DFT results

When the reaction Si2H6(g) → SiH3* + SiH3* (dissociative adsorption; the two halves go to facing atoms of two dimer rows) at whichever two nearby dimer atoms give the lowest path (bare Si and bare Si) on clean silicon (001) 2×1 surface under an equibiaxial in-plane strain of −1.5% (lateral cell area of 2.29 nm²) is calculated with RPBE//r²SCAN+rVV10 (remark: not checked against measurements), the adsorption energy before reaction (negative if bound) is 0.14 eV and the reaction energy (from the separated reactants to the product, at the best site found) is -1.72 eV.